{"compound": "antiparallel MoSe2-on-WSe2 heterobilayer with AbA CbC stacking", "system": "stacking listed bottom to top, anions in uppercase, layers strained to a common in-plane lattice constant", "method": "rev-vdW-DF2", "remark": "not checked against measurements", "VBM energy with the top-side vacuum level set to zero [eV]": -5.358, "CB edge position vs. top vacuum level [eV]": -4.056}
{"compound": "heterostructure of monolayer MoS2 on polar monolayer α-In2Se3", "system": "√7×√7 on 2×2 cells, rotated by 19°, the polar layer strained to fit, the polar layer's dipole away from MoS2, which lies on its sixfold side", "method": "r²SCAN+rVV10", "remark": "not checked against measurements", "valence band maximum relative to the vacuum above (at 0.31 of the way from Γ to K in the supercell's folded zone) [eV]": -6.152, "fraction of the VBM probability density in layer 1 from the bottom [%]": 12, "fraction of the VBM probability density in layer 2 from the bottom [%]": 88, "conduction band minimum at the supercell Γ point relative to the vacuum level above [eV]": -5.702, "layer 1 contribution to the CBM (layers counted from the bottom) [%]": 82, "layer 2 contribution to the CBM (layers counted from the bottom) [%]": 18}
{"compound": "WSSe-on-MoSe2 heterobilayer in AbA CaC registry (Se-W-S with Se at the interface)", "system": "stacking listed bottom to top, anions in uppercase, layers strained to a common in-plane lattice constant", "method": "rev-vdW-DF2 with spin-orbit coupling", "remark": "not checked against measurements", "VBM at K relative to the vacuum level above [eV]": -5.829, "fraction of the VBM probability density in layer 1 from the bottom [%]": 0.00, "fraction of the VBM probability density in layer 2 from the bottom [%]": 100, "CB edge position (0.55 of the way from the zone centre to K) vs. top vacuum level [eV]": -4.713, "layer 1 contribution to the CBM (layers counted from the bottom) [%]": 72, "layer 2 contribution to the CBM (layers counted from the bottom) [%]": 28}
{"compound": "monolayer InSe on a polar monolayer of α-In2Se3", "system": "1×1 on 1×1 cells, the polar layer strained to fit, the polar layer's dipole towards InSe, which lies on its fourfold side", "method": "optB86b-vdW", "remark": "not checked against measurements", "VBM energy with the top-side vacuum level set to zero [eV]": -5.229, "CB edge position vs. top vacuum level [eV]": -4.771}